When a Si dangling bond (backed by three O) near the interface of SiO2 on Si(001) (model 4) (3.3 Å into the amorphous SiO2 from interface 1) is calculated with TASK (remark: one site in one model; one charge is only metastable; the same calculation in HSE06 missed its lab check), the ε(0/-1) − E_VBM, Si is 2.04 eV.